Calculated properties

CaTiO₃ (perovskite), (001) film clamped to the lattice of SrRuO3, space group Pmn21, pseudocubic axes a ≤ b by DFT-LDA (remark: the same calculation in r2SCAN+rVV10 missed its lab check; the cell is polar, so this may be a frozen ferroelectric's response; r2SCAN+rVV10 missed a lab check of how strain shifts anatase's soft mode) → soft TO mode frequency for E ∥ a 124 cm-1, ω_soft (E ∥ b) 124 cm-1, ω_soft (E ∥ c) 159 cm-1, fractional soft-mode contribution to ε_ion along a 0.12, relative contribution of the soft mode to the lattice dielectric constant along b 0.12, soft-mode share of the c-axis lattice permittivity 0.24
rutile-phase TiO₂, (100) film at +3% biaxial strain, space group Pnn2, the ideal rutile cell's axes by DFT-LDA (remark: the same calculation in r2SCAN+rVV10 missed its lab check; the cell is polar, so this may be a frozen ferroelectric's response; r2SCAN+rVV10 missed a lab check of how strain shifts anatase's soft mode; undoped rutile TiO2 comes out much too soft) → soft TO mode frequency for E ∥ a 154 cm-1, ω_soft (E ∥ b) 119 cm-1, ω_soft (E ∥ c) 153 cm-1, fractional soft-mode contribution to ε_ion along a 0.97, relative contribution of the soft mode to the lattice dielectric constant along b 0.98, soft-mode share of the c-axis lattice permittivity 0.93